Calculated properties

Ni3In [Pmmn]
functional: r²SCAN
magnetic moment: 0.00 μ_B/atom

Ca4PbBiF [Cmcm]
functional: r2SCAN+rVV10
6s orbital population per Pb atom (occupied states): 1.7
centroid of the occupied Pb 6s PDOS (E_VBM = 0): -8.05 eV
6p orbital population per Pb atom (occupied states): 4.6
centroid of the occupied Pb 6p PDOS (E_VBM = 0): -1.09 eV
6s orbital population per Bi atom (occupied states): 1.8
centroid of the occupied Bi 6s PDOS (E_VBM = 0): -10.71 eV

GdCu2ScO4 [P-3m1]
functional: r²SCAN
VB1–VB2 splitting in the spin channel of the VBM: 0.00 eV

ZrTi4N2 [R-3m]
functional: r²SCAN
zz component of the Zr electric-field-gradient tensor in its principal axis system: -13.0 ×10²¹ V/m²
(Vxx − Vyy)/Vzz at the Zr site: 0.00
Zr quadrupolar coupling constant CQ (absolute value): 55.5 MHz
frequency of the uppermost Zr NQR line: 16.7 MHz
zz component of the N electric-field-gradient tensor in its principal axis system: 0.10 ×10²¹ V/m²
(Vxx − Vyy)/Vzz at the N site: 0.00

La2Pt2In [P4/mbm]
functional: r²SCAN
R(450 nm): 43 %
R(550 nm): 46 %
R(633 nm): 48 %
R(650 nm): 48 %

Cd2P2O7·2H2O [P-1]
functional: r2SCAN shifted to the HSE06 gap
refractive index n at 26° from [010] (λ = 589 nm): 1.65
index of refraction at 589 nm for light polarized 30° from the c-axis: 1.66
RI at 589 nm (vibration direction 15° from a): 1.67

LaVO4 [P21/c]
functional: r²SCAN
2p orbital population per O atom (occupied states): 4.7
centroid of the occupied O 2p PDOS (E_VBM = 0): -1.84 eV

RbErSnTe3 [P21/m]
functional: r2SCAN+rVV10 shifted to the HSE06 gap
remark: 4f levels left out
calculated absorption onset energy minus bandgap: 0.12 eV
direct absorption onset at α = 10 μm⁻¹: 1.77 eV
maximum theoretical PV efficiency for a 0.5-micrometer-thick absorber (direct absorption only): 29.2 %

C8H10Cu2F4N4O2 [P21/c]
functional: HSE
calculated band gap: 3.46 eV

ScMoAl2 [Immm]
functional: r²SCAN
L* (CIELAB colour): 79
a*: 0.00
CIELAB b* (+ yellow, − blue): 2
CIE 1976 a,b chroma: 2

Zn2GeBr6 [C2/c]
functional: r2SCAN+rVV10
distance to the convex hull: 39 meV per atom
cohesive energy (E_coh): 2.64 eV atom⁻¹
crystallographic density Dx: 4.29 g/cm³

CoRh2Te2 [Ibam]
functional: r²SCAN
5p orbital population per Te atom (occupied states): 4.0
occupied Te 5p band center relative to the Fermi level: -4.90 eV